Computed values

With transition-state theory on rev-vdW-DF2//r2SCAN+rVV10, we obtain for the reaction WF5* + H2 → WHF4* + HF on a-Si3N4 (4.3 NH2/nm², 4.3 NH/nm²) after the reaction N-H* + WF6 → N-WF5* + HF (in-plane cell area 1.16 nm², pressure of the gas 10 Pa) (remark: not checked against measurements; its edge-sharing tetrahedra may be unusually reactive; one patch of a glass that a learned potential made; the adsorbed product is no minimum; the precursor's own reaction is doubtful; the products lie above the transition state; the slab has a lower form) a log₁₀ of the net reaction rate per surface site (s⁻¹) at 150 °C, side reactions ignored of -13.5, a log₁₀ of the net reaction rate per surface site (s⁻¹) at 250 °C, side reactions ignored of -9.9, a log₁₀ of the net reaction rate per surface site (s⁻¹) at 350 °C, side reactions ignored of -7.5 and a log₁₀ of the net reaction rate per surface site (s⁻¹) at 450 °C, side reactions ignored of -5.7.
With transition-state theory on r2SCAN+rVV10, we obtain for the reaction O-[C3H9Si]* + Hf(OiPr)4 → O-Hf(OiPr)3* + [C3H9Si]OiPr (Hf(OiPr)4 = tetraisopropoxohafnium) at a full inhibitor layer of (dimethylamino)trimethylsilane (bound by SiMe3(NMe2) + H* → SiC3H9* + C2H7N; 2.8 per nm²), less one molecule per cell, on amorphous SiO2 surface bearing 4.1 OH groups per nm² (in-plane cell area 1.45 nm², pressure of the gas 10 Pa) (remark: not checked against measurements; crowded by its periodic images; from a constrained structure, not a true saddle; one patch of a glass that a learned potential made; the slab has a lower form; the top may be a constrained point on the way into the layer; with estimated vibrations) a log₁₀ of the net reaction rate per surface site (s⁻¹) at 150 °C, side reactions ignored of -1.7, a log₁₀ of the net reaction rate per surface site (s⁻¹) at 250 °C, side reactions ignored of -2.4 and a log₁₀ of the net reaction rate per surface site (s⁻¹) at 350 °C, side reactions ignored of -2.8.
Calculations on the reaction Ru(C6H6)(chd) → Ru(chd)* + C6H6* (Ru(C6H6)(chd) = (benzene)(1,3-cyclohexadiene)ruthenium) at a full inhibitor layer of butanethiol (bound by BuSH → C4H9S* + ½ H2; 5.7 per nm²) on clean ruthenium (0001) surface (in-plane cell area 1.57 nm², pressure of the gas 10 Pa) with transition-state theory on rev-vdW-DF2//r2SCAN+rVV10 (remark: not checked against measurements; a surface atom is drawn up, over an unknown barrier; from a constrained structure, not a true saddle; the final products' energy is unknown; the top may be a constrained point on the way into the layer; with estimated vibrations) yield a log₁₀ of the net reaction rate per surface site (s⁻¹) at 150 °C, side reactions ignored of -81.9, a log₁₀ of the net reaction rate per surface site (s⁻¹) at 250 °C, side reactions ignored of -66.5 and a log₁₀ of the net reaction rate per surface site (s⁻¹) at 350 °C, side reactions ignored of -56.0.
Calculations on the reaction Mo(C6H6)2 → Mo(C6H6)* + C6H6* at a full inhibitor layer of acetic acid (bound by AcOH → C2H3O2* + ½ H2; 7.4 per nm²) on clean tungsten (110) surface (in-plane cell area 1.48 nm², pressure of the gas 10 Pa) with transition-state theory on rev-vdW-DF2//r2SCAN+rVV10 (remark: not checked against measurements; a structure isn't fully relaxed; a surface atom is drawn up, over an unknown barrier; from a constrained structure, not a true saddle; includes a rearrangement of the surface; its electronic state is in doubt; the final products' energy is unknown; the inhibitors move aside, over an unknown barrier; with estimated vibrations) yield a log₁₀ of the net reaction rate per surface site (s⁻¹) at 150 °C, side reactions ignored of -109.6, a log₁₀ of the net reaction rate per surface site (s⁻¹) at 250 °C, side reactions ignored of -89.0 and a log₁₀ of the net reaction rate per surface site (s⁻¹) at 350 °C, side reactions ignored of -74.9.